Calculated properties

At the PBE level, a CsCl-type FeRh(1 1 0) slab (slab thickness = 8.5 Å) shows a surface energy per unit area of 1.90 J/m^2.
At the PBEsol level, a rhombohedral HfZrCN(11-20) slab (space group R3m) (slab thickness = 9.7 Å) shows a surface energy per unit area of 3.38 J/m^2.
According to PBEsol, an orthorhombic HfTa2Si6(0 0 1) slab (space group C222) (slab thickness = 6.6 Å) has a surface energy per unit area of 2.58 J/m^2.
At the PBE level, a rhombohedral Bi(10-11) slab (space group R-3m) (slab thickness = 11.3 Å) shows a surface energy per unit area of 0.27 J/m^2. Measurements on Bi (phase not stated) find a mean surface energy of 0.5 J/m² (513 K).
At the PBEsol level, the (11-20) surface of HfZrN2 (space group P-6m2) (7.9 Å film) shows a surface energy per unit area of 2.83 J/m^2.
According to PBEsol, the (100) surface of Cd4HgTe5 (space group I-4) (20.5 Å film) has a surface energy per unit area of 0.48 J/m^2.
According to PBEsol, the (10-10) surface of Co2Cu (space group P-3m1) (8.5 Å film) has a surface energy per unit area of 2.61 J/m^2.
At the r2SCAN level, an orthorhombic PtNiAl2(1 0 0) slab (space group Pmn21) (slab thickness = 6.2 Å) (remark: doubtful: it includes the strain energy of another functional's geometry) shows a surface energy per unit area of 1.74 J/m^2.
According to PBE, a tetragonal TaAs(1 0 0) slab (space group I41md) (slab thickness = 5.2 Å) has a surface energy per unit area of 2.27 J/m^2.
At the rVV10 level, a rutile TiO2(1 1 0) slab (space group P42/mnm) (slab thickness = 12.9 Å) (remark: doubtful: it includes the strain energy of another functional's geometry) shows a surface energy per unit area of 0.71 J/m^2. When TiO2 (rutile, P42/mnm) is measured, the mean surface energy is 2.2 J/m² (calorimetry).
According to r2SCAN, a rhombohedral BAlSb2(11-20) slab (space group R3m) (slab thickness = 4.0 Å) has a surface energy per unit area of 0.45 J/m^2.
At the PBEsol level, a monoclinic ordered PbS0.25Se0.5Te0.25(1 0 0) slab (space group C2/m) (slab thickness = 21.3 Å) shows a surface energy per unit area of 0.49 J/m^2.
At the LDA (VWN) level, the (100) surface of CuAuSn (space group I4/mmm) (8.1 Å film) (remark: doubtful: it includes the strain energy of another functional's geometry) shows a surface energy per unit area of 1.06 J/m^2.
At the EAM (force field) level, a monoclinic NiAg2Cu3(1 0 0) slab (space group C2/m) (slab thickness = 8.0 Å) shows a surface energy per unit area of 1.23 J/m^2.
At the PBEsol level, a trigonal SrCd2Sb2(11-20) slab (space group P-3m1) (slab thickness = 7.2 Å) (remark: doubtful: it includes the strain energy of another functional's geometry) shows a surface energy per unit area of 0.61 J/m^2.
According to LDA, a rhombohedral ordered LiZnP0.5As0.5(11-20) slab (space group R3m) (slab thickness = 4.1 Å) (remark: doubtful: it includes the strain energy of another functional's geometry) has a surface energy per unit area of 0.69 J/m^2.
At the PBEsol level, a trigonal CoNi2Al3(10-10) slab (space group P-3m1) (slab thickness = 14.0 Å) shows a surface energy per unit area of 2.24 J/m^2.
At the PBE+D3(BJ) level, a Te-I(0001) slab (slab thickness = 6.0 Å) shows a surface energy per unit area of 0.37 J/m^2.
At the LDA level, a trigonal YScAlN3(11-20) slab (space group P3m1) (slab thickness = 6.3 Å) shows a surface energy per unit area of 2.23 J/m^2.
According to r2SCAN, a trigonal ordered In0.5Al0.5As(11-20) slab (space group P3m1) (slab thickness = 8.3 Å) has a surface energy per unit area of 0.58 J/m^2.
According to PBE, an orthorhombic ordered PtGe0.5Si0.5(0 1 0) slab (space group Pmc21) (slab thickness = 12.2 Å) has a surface energy per unit area of 1.59 J/m^2.
According to rSCAN, a cubic TeS3(1 1 1) slab (space group Im-3m) (slab thickness = 9.6 Å) (remark: doubtful: it includes the strain energy of another functional's geometry) has a surface energy per unit area of -0.26 J/m^2.
According to SevenNet-0 (machine-learned potential), a rhombohedral CoNiSi4(11-20) slab (space group R-3m) (slab thickness = 5.6 Å) has a surface energy per unit area of 0.99 J/m^2.
According to r2SCAN, a cubic CaH2(1 1 0) slab (space group Fm-3m) (slab thickness = 5.7 Å) (remark: doubtful: it includes the strain energy of another functional's geometry) has a surface energy per unit area of 0.67 J/m^2.